With r2SCAN, we obtain for TiLi2TeO6 (space group R3) a density of 4.81 g/cm³, an energy above competing phases of 8 meV/atom and a cohesive energy of 4.90 eV/atom.

Calculations on ZrMoP (space group P-62m) with r2SCAN yield a density of 7.57 g/cm³, an energy above competing phases of -35 meV/atom, a cohesive energy of 5.98 eV/atom and a states at Fermi level of 0.38 per eV per atom.

With r²SCAN+rVV10, we obtain for AlAcCl6 (space group P21/m) a density of 3.03 g/cm³, an energy above competing phases of 92 meV/atom and a cohesive energy of 4.25 eV/atom.

Calculations on Li2Co2(SO4)3 (space group I-4) with r²SCAN+U yield a density of 2.75 g/cm³ and an energy above competing phases of 42 meV/atom.

With r2SCAN, we obtain for OsLi (space group P-6m2) a density of 12.04 g/cm³, a cohesive energy of 4.68 eV/atom and a states at Fermi level of 0.52 per eV per atom.

Calculations on Ga2Pt5 (space group P4/mmm) with PBE yield a density of 16.36 g/cm³, an energy above competing phases of 107 meV/atom, a cohesive energy of 5.08 eV/atom and a states at Fermi level of 0.77 per eV per atom.

Calculations on SrTlIO6 (space group P6322) with r2SCAN yield a density of 6.16 g/cm³ and a cohesive energy of 3.66 eV/atom.

Calculations on PdTi6Sb2 (space group P-62m) with PBEsol yield a density of 6.69 g/cm³ and a states at Fermi level of 0.80 per eV per atom.

Calculations on Al2BaS4 (space group Fdd2) with r2SCAN yield a density of 2.96 g/cm³, an energy above competing phases of 31 meV/atom and a cohesive energy of 4.71 eV/atom.

Calculations on CoCaK2F6 (space group P4/mmm) with r²SCAN+U yield a density of 3.17 g/cm³ and an energy above competing phases of 32 meV/atom.

Calculations on rock-salt AgF (space group Fm-3m) with r2SCAN yield a density of 7.07 g/cm³, a cohesive energy of 3.01 eV/atom and a states at Fermi level of 0.06 per eV per atom. In experiments on it, the density is 7.076 g/cm³ (293 K) and the cohesive energy is 571 kJ/mol (heats of formation).

With PBE, we obtain for Ni2LaB3 (space group C2/m) a density of 6.48 g/cm³, an energy above competing phases of 75 meV/atom, a cohesive energy of 5.84 eV/atom and a states at Fermi level of 0.47 per eV per atom.